LiHgGaTe3 [C2221] by r²SCAN+rVV10 => bulk elastic modulus 35 GPa
rhombohedral thallium bismuth telluride (TlBiTe<sub>2</sub>) [#166] by r²SCAN+rVV10 => bulk elastic modulus 35 GPa
Ni6CrO8 [Cmmm] by r²SCAN+U+rVV10 => bulk elastic modulus 191 GPa
cubic FeMoSi [#216] by r²SCAN+rVV10 => bulk elastic modulus 240 GPa